First-principles data

[DFT-r2SCAN] SrCoF₆ (R3̄m), +2.25% strain along [11̄00], no Poisson relaxation: maximum atom-resolved spin moment = 3.471 Bohr magnetons, E_strain = 1.730 meV atom⁻¹, uniaxial stress σ (positive in tension) = 1.796 GPa
[DFT-HSE06] Pb₅Si₃ (Pm): calculated energy gap = 0.00 eV
[rVV10] ordered Sn₂Te₀.₅S₂.₅ (Cm): mass per unit volume = 4.876 g/cc, mean nearest-neighbour distance = 2.720 Å, a = 19.98 Å, lattice constant b = 4.005 Å, lattice constant c = 6.908 Å, interaxial angle β in the conventional cell = 110.0 °
[Stillinger-Weber (force field)] HgZn3SeTe3 (Pmm2): B0 = 58 GPa